First-principles data

lautite (CuAsS), (001) slab, 8.0 Å thick film by DFT-PBEsol => work function φ 4.91 eV
low cristobalite (silica), (001) slab, 7.1 Å thick film by PW91 (remark: doubtful: it includes the strain energy of another functional's geometry) => surface energy γ 1.93 J m-2 [lab value: SiO2 (amorphous): mean surface energy 0.259 J/m² (296 K, surface enthalpy, dried precipitated silica gel, heat of solution calorimetry)]
SnGe7Se5S3 in Pm by rev-vdW-DF2 => density 5.058 g cm⁻³, mean nearest-neighbour distance 2.537 Å, unit-cell edge length a 8.709 Å, unit-cell edge length b 3.858 Å, unit-cell parameter c 11.74 Å, conventional unit-cell parameter β 111.5 °
HfSSe in P3m1, trigonal, 2D form, N = 2 layers by PBE+D3(BJ) => cleavage energy Ecl 0.43 J m-2
Al4As2PSb in Cm by DFT-PBE => E_f -0.40 eV/atom
NbZrN2 (11-20) in P-6m2, hexagonal, 6.1 Å thick film by DFT-r2SCAN => DOS near EF (about ±0.2 eV) 0.471 states/eV per atom
ZrTiN2 (110) in P4/mmm, tetragonal, 8.9 Å thick film by DFT-r2SCAN => DOS near EF (about ±0.2 eV) 0.425 states/eV per atom
HfTiRuCu (110) in P4mm, tetragonal, 6.6 Å thick film by DFT-PBEsol => mean nearest-neighbour distance 2.585 Å, z_max − z_min of the slab's atomic positions 4.585 Å, shortest interatomic distance d_min 2.490 Å
Al2SeS, neutral Al-on-Se antisite defect (Al_Se) in a sheet, 36 atoms per supercell by revPBE+D3(BJ) => net spin magnetisation per cell 1 μB, largest on-site spin moment 0.201 μB
RuCoAl4 in R-3m, rhombohedral, neutral Al vacancy (V_Al) (10-fold site), 24 atoms per supercell by DFT-PBEsol => average outward movement of the atoms coordinating the defect site -0.093 Å, maximum host-atom displacement Δr_max 1.013 Å
silver thiophosphate (100) in Pmn21, orthorhombic, 3.8 Å thick film by DFT-PBEsol => surface energy γ 0.44 J m-2
RhNiAs (100) in P4/nmm, tetragonal, 3.6 Å thick film by DFT-r2SCAN (remark: doubtful: it includes the strain energy of another functional's geometry) => surface energy γ 1.52 J m-2
Li2TiMoO6 in R3, rhombohedral, Zn dopant on a Li site (Zn_Li) (6-fold site), 25% Zn substitution by LDA+U (remark: doubtful) => net spin magnetisation per cell 0.998 μB, largest on-site spin moment 0.861 μB
PbZnS2 in Cm, monoclinic by DFT (LDA) => calculated band gap Eg 0.95 eV
Ni3O4 spinel, Mn dopant on a Ni site (Mn_Ni) (4-fold site), 1-in-12 replacement by DFT-PBEsol (remark: doubtful) => unit-cell edge length a 8.056 Å, average distance from the impurity site to the 4 nearest atoms 1.879 Å, relative change in volume per atom 1.497 %
layered hexagonal aluminum nitride, O dopant on a N site (O_N), 1-in-24 replacement by WC (remark: doubtful: it includes the strain energy of another functional's geometry) => ΔE_sub 0.67 eV
FeNiB2 (100) in Pmn21, orthorhombic, 4.6 Å thick film by DFT-r2SCAN (remark: doubtful) => DOS near EF (about ±0.2 eV) 0.433 states/eV per atom
palladium diphosphide (001) in C2/c, monoclinic, 12.4 Å thick film by DFT-PBEsol => surface energy γ 1.68 J m-2
HfVSe4 in P2/m, monoclinic by r²SCAN+rVV10 => net magnetization 0.19 μB/atom
Si5Ge3 in P1, neutral Ge vacancy (site 3 of 3), 32-atom cell by GFN1-xTB (tight binding) => calculated ε(lowest unoccupied) − ε(highest occupied) 0.085 eV
Hf2TaS2Se4 in Cm, monoclinic, 2D form, N = 2 layers by r²SCAN+rVV10 => work function φ 5.13 eV
TaNbAl6 in C2/m, monoclinic by DFT-PBEsol => DOS near EF (about ±0.4 eV) 0.169 states/eV per atom
hP12-WB2 in P63/mmc, P substituting for B (site 1 of 3), 1 in 32 by DFT-PBE (remark: doubtful: it includes the strain energy of another functional's geometry) => ΔE_sub 1.56 eV
GeSiO4 in Cmmm, (100) surface, 6.1 Å film by DFT-PBE => surface energy γ 0.73 J m-2
AgZn2 in P63/mmc, hexagonal by PET-OMAD-S (machine-learned potential) => E_f -0.07 eV/atom
BaSrSnTiO6 in Pmm2 by rigid-ion Morse (force field) (remark: doubtful) => elastic Debye temperature θD 538.2 K
Sn2S3Se in Pm, monoclinic by PBE+D3 => calculated minimum vertical band gap 1.090 eV
Chevrel-phase Mo6TlSe8, Br dopant on a Se site (Br_Se) (3-fold site), 1-in-16 replacement by DFT-PBEsol => DOS near EF (about ±0.4 eV) 0.482 states/eV per atom
Cd3Hg2SeTe4 (100) in I-4m2, tetragonal, 9.3 Å thick film by DFT-r2SCAN => valence band maximum below the vacuum level 5.41 eV
ScAg2 (001) in I4/mmm, tetragonal, 9.0 Å thick film by DFT (LDA) => work function φ 4.77 eV
MgPbO2 in P4mm, tetragonal, 2D form, N = 4 layers by HSE06@PBE (remark: doubtful) => valence band maximum below the vacuum level 5.10 eV
BiSb3S3Te3 in Cm by PBE+D3(BJ) => E_f -0.19 eV/atom